First-principles data

At the r²SCAN+rVV10 level, the etch step (*O)2SiF2 + HF(g) + H2O(g) → (*O)SiF3 + *OH + H2O(g) (HF breaking the Si-O back bond, with H2O as the proton's relay) on α-quartz SiO2(0001) with 9.7 F per nm² (1.44 nm² cell) (remark: the saddle may be that of another motion) shows a change in outward dipole moment per cell from the initial surface to the transition state of 0.37 e Å. At the r²SCAN+rVV10 level, the band of the in-plane vibration of H bonded to three Ir (the lower in wavenumber of 2 such; one mode per cell) at the reacting site before the step NMe2* + H* → HNMe2 (earlier: HNMe2 dissociates at a bond to H) on clean (111) surface of iridium (computational cell 1.0 nm² in area) (remark: not checked against measurements) shows an IR intensity per cell with the field normal to the surface of 0.0 km/mol. At the PBE0-D3(BJ)//ωB97X-D3(BJ) level, the oxidative addition Mo(C6H6)(CO)2(g) + SiH2Cl2(g) → Mo(SiH2Cl)(C6H6)Cl(CO)2(g) (remark: the same calculation in ωB97M-V missed its lab check on activation energies; part of the path wasn't followed, so the barrier may be higher) shows a ΔH‡ (298 K, singlet path, vs. separated reactants) of -58.8 kJ mol⁻¹. At the r²SCAN+rVV10 level, Ta(NtBu)(NEt2)3 adsorbed on hydroxylated bixbyite In2O3(111), with 3.4 bridging OH per nm² (not dissociated, surface concentration 0.56E14 cm-2) shows a total Bader charge summed over the adsorbate atoms, net of nuclear charge of 0.02 e and a shift in the local vacuum level above the surface upon adsorption of -0.24 eV. At the BEEF-vdW on rev-vdW-DF2 geometries level, an ordered monolayer of the phosphonic acid C8H19O3P (R-PO(OH)2 → RPO3H* + ½ H2, R = octyl) on bare (100)-oriented TiC surface (3.57 × 10¹⁴ molecules/cm², 1 per cell) (remark: this kind of calculation missed its lab check; such changes were mostly too negative) shows a work function change upon coating of -0.04 eV. At the PBEsol on rescaled r²SCAN geometries level, cleavage on the (111) plane of CuPd in Pm-3m (cut between atomic planes 0.86 Å apart, with Cu outermost on one side and Pd on the other) (remark: not checked against measurements) shows a Griffith work of fracture after relaxation in a 1×1 in-plane cell (both fracture surfaces together) of 4.11 J m-2, a sum of the unrelaxed surface energies of the two cleavage faces (γ1 + γ2) of 4.29 J m-2 and a peak cohesive stress in unrelaxed cleavage, approximated by the stress at r2SCAN's peak-stress opening of 25.5 GPa. According to ωB97M-V/SMD//B3LYP-D4, Si–O bond scission in Si(CH3)F2–OSiH3 (low-k SiCOH cluster model) by HF together with H3O⁺ in water (associative reaction path, 1 M etchant as a preformed complex, 3 added explicit waters) (remark: this method missed its lab check) has a G(reactant complex) − G(separated reactants) at 25 °C of 40.2 kJ mol⁻¹, a free energy of TS1 (Si–F formation with H transfer) relative to the isolated reactants at 25 °C of 63.3 kJ mol⁻¹, a Gibbs free energy of the first intermediate (adduct) relative to the separated reactants at 25 °C of 58.3 kJ mol⁻¹, a relative Gibbs energy of TS2 (2 H transfers, 25 °C, separated reactants = 0) of 59.6 kJ mol⁻¹, a Gibbs free energy change from the separated reactants to the second intermediate, an adduct, at 25 °C of 46.6 kJ mol⁻¹ and a G_rel of the 3rd TS (Si-O bond-breaking step, T = 25 °C, zero at isolated reactants) of 53.7 kJ mol⁻¹. According to DFT-r2SCAN, an O atom (bonded to 2 In and 1 Ga; 2.97 Å from the defect) at interstitial H (charge +1; as a hydroxyl; nearest metals Ga at 2.5 Å, In at 2.7 Å, In at 2.7 Å, Ga at 2.8 Å and In at 3.1 Å) in non-crystalline In-Ga oxide of metal composition In:Ga = 1:1 (remark: such values missed their lab check; a learned potential made the glass) has a ¹⁷O NMR quadrupolar coupling parameter C_Q of 4.52 MHz and a quadrupolar asymmetry of 0.19.